DFT results

Task: estimate the RPBE result for diffusion of the pair of substitutional Ta and a vacancy on Al sites along the Σ5 (310)[001] symmetric tilt grain boundary in CsCl-type IrAl (remark: not checked against measurements).
Answer: segregation energy from the same defect in bulk IrAl (negative if bound) -1.03 eV